B₄N₂PAs (P3m1, trigonal) was studied in HISS (remark: without LO-TO splitting), where its highest-frequency Γ mode without LO–TO splitting equals 1105 cm-1.

SrZnO₂ (strontium zinc oxide) (Cmcm, orthorhombic) was studied in rev-vdW-DF2, where its hole eff. mass (directional harmonic avg.) equals 1.093 m_0.